First-principles data

With harmonic transition-state theory on RPBE//rev-vdW-DF2, we obtain for the loss of one H atom from adsorbed CH₃CH₂I to the Mo(110) surface, leaving CH₂CH₂I* and H*, at a PF₃ precoverage of 3.6 per nm² (in-plane cell area 1.12 nm²) (remark: any barrier to entering the layer is left out; the saddle is mainly another motion than the bond's breaking; further bonds break past the saddle) a log10 of the unblocked reaction probability per gas-surface encounter at 300 °C (no blocking by the layer) of -3.1. Calculations on the complex formed by C at the O position and Zn at the Al position in alpha-Al₂O₃ (charge-state-specific ground-state geometry) with r²SCAN (remark: not checked against measurements) yield a lowest principal value of the force dipole tensor at defect charge q = +1, Fermi level at the top of the valence band (positive when it dilates the crystal) of 5.4 eV, an elastic dipole tensor, middle principal component, q = +1, E_F at VBM, positive if the defect expands the lattice of 14.0 eV and a maximum eigenvalue of the elastic dipole tensor P_ij for q = +1 and E_F = E_VBM (positive = expansive) of 23.6 eV. With HSE, we obtain for an O vacancy near the interface of HfO2/SiO2 on Si(001) (model 2) (2.0 Å into amorphous HfO₂ from interface 3 (the second SiO₂/HfO₂ interface), site bonded to 3 Hf) (remark: one site in one model; a metastable level; a nearby site is lower; a lower state of another sort isn't counted; this method missed its lab check) a +1/0 CTL with respect to the VBM of Si of 0.70 eV, a CTL (+1/0) depth below the Si CBM of 0.43 eV, an ε(+1/0) − E_VBM, a-HfO₂ of 3.59 eV, a depth of the (+1/0) defect level below the conduction band edge of amorphous HfO₂ of 1.97 eV, an ε(+1/0) − E_VBM, a-SiO₂ of 4.28 eV and a depth of the (+1/0) defect level below the conduction band edge of amorphous SiO₂ of 3.19 eV. With ωB97X-D3(BJ), we obtain for the AlH₂(CH₃) + H₂ → AlH₃ + CH₄ protolysis transition state in the gas phase (on the singlet surface) a magnitude of the imaginary wavenumber of 1426 1/cm, a bond length d_Al–H of the additional bond between the two reacting species of 1.66 Å, an Al–H Mayer BO (additional inter-reactant bond) of 0.32 and a sum of Hirshfeld atomic charges Σq over the fragment from reactant 1 of 0.01 e. With r2SCAN on HSE06 geometries, we obtain for Hf on Ga's site in zinc-blende GaAs (space group F-43m) (charge 0, spin 1/2, about D2 symmetry, nucleus: Ga with 4 As at 2.44 to 2.46 Å, 4.06 Å from the atom with the most spin, mean of 4 alike) (remark: another electronic state than HSE06's) a N↑ − N↓ in the atom's Voronoi cell of 0.010 electrons. With B3LYP-D4/C-PCM, we obtain for the oxidation of the Ga–P bond in the GaP cluster model Ga(OH)₂(H₂O)-PH₂ by HO₂⁻ in water (explicit solvation by 3 extra waters, 1 molar etchant, oxidation in more than one elementary step) (remark: this method missed its lab check; the metal has fewer neighbors than in many solids, so may react far more easily than its film; the metal may hold too few waters; ωB97M-V's barriers on metals are below measured ones) a ΔG at 25 °C from the lower to the upper of the two points defining the ωB97M-V barrier of 84.4 kJ/mol. Calculations on an O atom (bonded to 2 In and 2 Zn; 3.29 Å from the defect) at an O vacancy (charge 0; the missing O was bonded to 2 In and 2 Zn; nearest metals In at 1.6 Å, Zn at 1.8 Å, In at 2.3 Å, Zn at 2.5 Å and Zn at 3.4 Å) in non-crystalline In–Ga–Zn oxide with [In]:[Ga]:[Zn] = 2:1:3 with LAK on r2SCAN geometries (remark: such values missed their lab check; a learned potential made the glass) yield a C_Q(¹⁷O) of 2.57 MHz. Calculations on Nb at the Si position in zincblende Si₀.₅Ge₀.₅ (an ordered alloy, charge 0, spin 1/2, about D2d symmetry, nucleus: Si with 4 Ge at 2.40 Å, 3.95 Å from the atom with the most spin, mean of 4 alike) with r2SCAN on HSE06 geometries yield a N↑ − N↓ in the atom's Voronoi cell of -0.002 electrons. With r2SCAN+rVV10, we obtain for wurtzite-type ZnO with sodium substituted on 8.33% and scandium on 8.33% of the cation sites (0 GPa, Zn₄₀Na₄Sc₄O₄₈ quasirandom supercell, single configuration, one polar domain) an e33 (clamped-ion) of -0.59 C/m2, an internal-strain part of the piezoelectric stress constant e33 of 2.09 C/m2 and an elastic stiffness coefficient C33, clamped-ion contribution of 280 GPa. Calculations on Li at the Si position in orthorhombic Ni₂Si (space group Pnma, orthorhombic) with optB86b-vdW on r2SCAN geometries (remark: not checked against measurements) yield a heat of solution of lithium (references: bulk Li and bulk Si) of 0.86 eV. Calculations on an F atom (bonded to Mo, and to Ga of the surface; one of 3 alike) of intact adsorbed MoF6 on clean (010) surface of β-Ga₂O₃ (adsorbate coverage of 0.73 per nm²) with HSE06 ΔSCF on r2SCAN+rVV10 geometries (remark: not checked against measurements; the surface is metastable, as it has a lower form; partly dissociated, with a bond stretched by over 18%; at best metastable, as a reacted form is lower; a bond of the surface opens) yield a F 1s binding energy shift relative to F bonded to Mo in gas-phase MoF₆ of -2.21 eV. Calculations on Ar trapped at a vacancy of N in TaN (space group P-6m2) (Ar next to 6 Ta and 8 N) with r2SCAN+rVV10 on rescaled r2SCAN geometries (remark: not checked against measurements; the small cell strains the interstitial, raising its energy; a lower, broken-up form of the interstitial isn't counted) yield a ZPE-uncorrected E_bind(Ar_i–vacancy) with attraction taken as positive of 7.89 eV and an energy released when the vacancy captures an interstitial Ar atom (positive if exothermic, with r²SCAN zero-point correction) of 7.89 eV. Calculations on Mg+W co-substituted GaN in the zinc blende structure (cation site fractions: Mg 12.5%, W 4.17%) (stress-free, Ga₄₀Mg₆W₂N₄₈ SQS supercell, one configuration) with GGA-PBEsol (remark: not checked against measurements) yield a lattice constant a of 4.540 Å. With HISS, we obtain for interstitial O in amorphous In-Ga-Zn oxide (In:Ga:Zn = 3:1:1) (at a site where it rests at charge 0 as a peroxide ion, with O bonded to Zn at 1.99 Å, In at 2.18 Å, and O bonded to In at 2.15 Å, In at 2.24 Å, In at 2.64 Å, Fermi level at the conduction band minimum, against ½O2) (remark: a learned potential made the glass; not checked against measurements, and a related check on crystals missed; one site in one model) a formation energy of the defect in the 0 charge state of 0.42 eV. Calculations on CHOH adsorbed on the Rh(211) surface with 1.7 preadsorbed Cp ligands per nm² (in-plane cell area 1.78 nm²) with optB88-vdW//rev-vdW-DF2 (remark: the same calculation in rev-vdW-DF2 missed its lab check on clean surfaces; the search may have missed a lower arrangement of the layer) yield a ΔE_f (vs. CH₄(g), H₂O(g), H₂(g)) of 0.69 eV. With r2SCAN+rVV10, we obtain for initially bare rutile TiO2(110), after replacing 1.7 O per nm² by S (surface area of 1.15 nm² per cell) (remark: sensitive to the slab's thickness) a mean Bader charge of added S bonded to 3 Ti of -0.93 e and a mean S-Ti bond length for added S bonded to 3 Ti of 2.443 Å. Calculations on the recoil ejection of SiBr from the surface of initially clean asymmetric-dimer Si(100)-p(2×2) with Br added to a coverage of 1.7 × 10¹⁴ atoms/cm² (single trajectory, recoil energy 16.93 eV, whole SiBr group kicked along the outward surface normal, 3 Si–Si bonds to the surface, group's Si atom 2.08 Å below the topmost atom, 1.18 nm² cell, 0 K) with r2SCAN molecular dynamics yield a magnetisation integrated within the SiBr group's atomic spheres at t = 77.82 fs of 0.25 μB, a magnetisation integrated within the SiBr group's atomic spheres at t = 91.34 fs of 0.28 μB and a magnetisation integrated within the SiBr group's atomic spheres at t = 104.44 fs of 0.30 μB. With HSE, we obtain for Sc at the Y position in bixbyite Y₂O₃ (charge +1, spin 1/2, on the Y site with 6 O at a mean 2.28 Å, about C1 symmetry, nucleus: Y with 6 O at 2.16 to 2.64 Å, 2.64 Å from the atom with the most spin) (remark: the isotropic part lacks core polarization) an isotropic hyperfine constant a of yttrium-89 of 9.10 MHz and an A_dip(⁸⁹Y) (A∥ = A_iso + 2A_dip) of -1.74 MHz. With HISS, we obtain for an interstitial C atom in m-ZrO₂ (total magnetic moment 1 μB for q = -1 and 0 μB for q = -2, metastable configuration at q = -1) (remark: one charge is never the lowest (negative U)) a generalised configuration coordinate offset ΔQ between the -1 and -2 charge states of 2.30 amu^½ Å and a peak atomic displacement for the -1/-2 charge-state pair of 0.27 Å. Calculations on the gas-phase dissociation Sc(NH2)(NEtMe)2⁺ (rearranged) → Sc(NEtMe)2⁺ (rearranged) + NH2 with ωB97M-V//ωB97X-D3(BJ) (remark: not checked against measurements) yield a ΔE_diss(0 K) of 2.32 eV. With harmonic transition-state theory on optB88-vdW//rev-vdW-DF2, we obtain for the reaction SiF4* → SiF3* + F* on Ru/Si-terminated CsCl-type RuSi(110) precovered with 12.3 F per nm² (0.97 nm² cell) (remark: the same calculation in rev-vdW-DF2 missed its lab check on clean surfaces' barriers; the surface itself rearranges; the layer rearranges into a lower form than its reference; an adsorbed state may be short-lived; the layer has a lower arrangement that the search missed; counts from the reactant's rearranged layer; may include a further rebuilding of the surface) a 200 °C forward rate constant, log10(k/s⁻¹) of -12.1, a 300 °C forward rate constant, log10(k/s⁻¹) of -7.9 and a 400 °C forward rate constant, log10(k/s⁻¹) of -5.0. With RPBE//rev-vdW-DF2, we obtain for the reaction Ni(tmeda)Cl2* + AlH2* → Ni(tmeda)Cl* + AlH2Cl* on Al-terminated Ni2Al3(10-11) (tmeda: tetramethylethylenediamine) (remark: a lower path, on which other bonds change too, may exist) an activation energy E_a (reference: reactants adsorbed separately) of 0.60 eV. Calculations on an O atom (bonded to 1 Ga and 2 Zn; 3.02 Å from the defect) at an O vacancy holding one H (charge +1; as H on metal; the missing O was bonded to 2 Ga and 1 Zn; nearest metals Ga at 1.8 Å, Ga at 1.9 Å, Zn at 2.2 Å, Ga at 2.9 Å and Zn at 3.4 Å) in non-crystalline In–Ga–Zn oxide with [In]:[Ga]:[Zn] = 1:3:2 with LAK on r2SCAN geometries (remark: such values missed their lab check; a learned potential made the glass) yield a C_Q(¹⁷O) of 4.48 MHz. With RPBE//rev-vdW-DF2, we obtain for the reaction Sc(MeCp)3* → Sc(MeCp)2* + (MeCp)* on Al/Sc-terminated Al3Sc(111) precovered with 2.5 CH3CH(CH2)CH3 per nm² (in-plane cell area 2.03 nm²) (remark: the barrier may be too high, as the path starts above the reactants' lowest state; any barrier to entering the layer is left out; only an estimate, as no saddle converged) a TS energy vs. gas-phase reactant of 2.83 eV. With r²SCAN, we obtain for an O atom (bonded to 2 Ga and 1 Zn; 3.30 Å from the defect) at an O vacancy (charge 0; the missing O was bonded to 2 Ga and 2 Zn; nearest metals Zn at 2.1 Å, Ga at 2.2 Å, Ga at 2.2 Å, Zn at 2.3 Å and Ga at 3.5 Å) in amorphous gallium zinc oxide with an atomic Ga:Zn ratio of 2:1 (remark: not checked against measurements; a learned potential made the glass; with the core hole its sign may differ) an initial-state O 1s core-level shift (CLS) from the mean O binding energy in the defect-free film of 0.16 eV and a change in the atom's initial-state O 1s binding energy on introducing the defect of 0.19 eV. Calculations on the breaking of the Si-N bond in a cluster model of SiCN, SiF₃-NHCH₃, on reaction with H₃PO₄ in the aqueous phase (with 3 extra explicit water molecules and 1 M etchant, via an associative route) with PBE0-D3(BJ)/SMD//B3LYP-D4 (remark: this method missed its lab check; the change with temperature is unreliable; ωB97M-V's Si-N barriers are far below those from measured etch rates) yield a log₁₀(k_TST/s⁻¹) per bond (80 °C, [etchant] = 1 M) of 3.7 and a log₁₀(k_TST/s⁻¹) per bond (160 °C, [etchant] = 1 M) of 5.6. Calculations on P63mc AlN containing 1.3×10²¹ cm⁻³ of Sb_N substitutional defects (2.78% of N sites) (without spin-orbit coupling, periodic arrangement of neutral dopant atoms, undoped bulk r2SCAN cell dimensions) with TASK on r2SCAN geometries (remark: not checked against measurements) yield a calculated first moment of the Sb p gap-state energy referenced to the VBM of 1.84 eV, a calculated antimony p gap-level bottom, from the VBM of 1.57 eV, a calculated top of the Sb p level in the gap, above the valence band edge of 2.21 eV, an occupied fraction of the Sb p-like level inside the energy gap of 100 % and a share on Sb of the Sb p level in the gap of 51 %. With r2SCAN on HSE06 geometries, we obtain for the complex formed by N at the O position and Na at the Mg position in B1 MgO (charge +1, spin 1/2, about Cs symmetry, nucleus: Na with 5 O at 2.20 to 2.23 Å and 1 N at 2.70 Å, part of the defect, 2.7 Å from the atom with the most spin) (remark: this charge is never the stable one) a ²³Na NQCC of 5.58 MHz and a N↑ − N↓ in the atom's Voronoi cell of -0.001 electrons. With PBEsol on r2SCAN+rVV10 geometries, we obtain for (111)-oriented polar orthorhombic ZrO₂ (space group Pca2_1) between short-circuited (0001)-oriented ruthenium electrodes (6 cation planes thick, hcp Ru strained to fit the film, abrupt single-domain model, polarization counted from cubic fluorite, with 1/2 O added for each outermost cation at its top interface, polarized toward the top interface) (remark: not checked against measurements; includes any change in the interface's reconstruction) an oxidation energy of the stoichiometric interface (relative to O₂ at 0 K, uncorrected) of -3.07 eV per O added. Calculations on aqueous Si–Si hydrolysis of the silicon model cluster SiF₃–SiH₂OH (neat H₂O, associative path, 3 added explicit H₂O) with ωB97M-V/C-PCM//B3LYP-D4 (remark: this method missed its lab check) yield a free energy of the product complex with respect to the isolated reactants at 25 °C of -106.9 kJ/mol. With LAK on r2SCAN geometries, we obtain for an O atom (bonded to 3 In and 1 Zn; 2.24 Å from the defect) at interstitial H (charge -1; as H on metal; nearest metals In at 1.8 Å, In at 2.0 Å, Zn at 2.5 Å, Zn at 2.7 Å and In at 2.9 Å) in amorphous In-Ga-Zn oxide (In:Ga:Zn = 5:1:3) (remark: such values missed their lab check; a learned potential made the glass; usually not the lowest form at this charge) a C_Q(¹⁷O) of 1.38 MHz. With PBEsol + Landauer transport, we obtain for Ni at the Σ5 (310)[001] symmetric tilt grain boundary in fcc Al (interstitial solute, 0.99×10¹⁴ atoms/cm²) (remark: the same calculation in r2SCAN missed its lab check on pure metals' clean boundaries; may not be converged) an added area-specific resistance vs. the undoped boundary of 0.023 fΩ m², a resistance-area product of 0.341 fΩ m², a mean reflection coefficient for electrons of 34.1 % and a ballistic Landauer conductance per unit area of 0.9993 ×10¹⁵ S/m².